First-principles data

Crystal, Space group, Theory, Result
C12H16ClN5O2S, P-1, r²SCAN+rVV10, shortest O–S bond length 1.53 Å; shortest H–Cl bond length 2.02 Å
Sr2Rh3CuAs4, P-4m2, r²SCAN, shortest Rh–As bond length 2.46 Å; shortest Cu–As bond length 2.53 Å; shortest Sr–As bond length 3.28 Å
Ba2GaSn3, Pmm2, r²SCAN, shortest Ga–Sn bond length 2.68 Å; shortest Sn–Sn bond length 2.87 Å; shortest Ba–Sn bond length 3.66 Å
La2RuZn2, C2/m, r²SCAN, shortest Zn–Zn bond length 2.55 Å; shortest Ru–Zn bond length 2.58 Å; shortest La–Ru bond length 2.86 Å
YCo2CP, Cmcm, r²SCAN, shortest Co–C bond length 1.77 Å; shortest Co–P bond length 2.28 Å; shortest Y–C bond length 2.51 Å
SnVTe4, C2/m, r²SCAN+rVV10, shortest V–Te bond length 2.73 Å; shortest Sn–Te bond length 2.94 Å
NaCuSc2Se4, Cmcm, r²SCAN, shortest Cu–Se bond length 2.39 Å; shortest Sc–Se bond length 2.69 Å; shortest Na–Se bond length 2.95 Å
Pd2AgAu, Imma, r²SCAN, shortest Ag–Ag bond length 2.82 Å; shortest Pd–Au bond length 2.82 Å; shortest Pd–Pd bond length 2.82 Å
C14H13F2N3O2S, P-1, r²SCAN+rVV10, shortest H–N bond length 1.01 Å; shortest C–H bond length 1.08 Å; shortest C–N bond length 1.31 Å; shortest C–F bond length 1.34 Å; shortest C–C bond length 1.36 Å; shortest O–S bond length 1.44 Å
LaGaSe2, C2, r²SCAN+rVV10, shortest Ga–Se bond length 2.52 Å; shortest La–Se bond length 3.06 Å
Sr5YSe6, C2/m, r²SCAN+rVV10, shortest Y–Se bond length 2.94 Å; shortest Sr–Se bond length 3.06 Å
Na2YScTe4, P2/m, r²SCAN+rVV10, shortest Sc–Te bond length 2.96 Å; shortest Y–Te bond length 3.06 Å; shortest Na–Te bond length 3.15 Å
Bi2O2(AsO4), P2_1/c, r²SCAN, shortest As–O bond length 1.68 Å; shortest Bi–O bond length 2.18 Å
C12H17PS, P1, r²SCAN+rVV10, shortest C–H bond length 1.08 Å; shortest C–C bond length 1.39 Å; shortest C–P bond length 1.81 Å; shortest P–S bond length 1.96 Å
CaYSe2F, P4/nmm, r²SCAN, shortest Ca–F bond length 2.37 Å; shortest Y–Se bond length 2.60 Å
CaRhN, P4/mmm, r²SCAN, shortest Rh–N bond length 1.87 Å; shortest Ca–N bond length 2.54 Å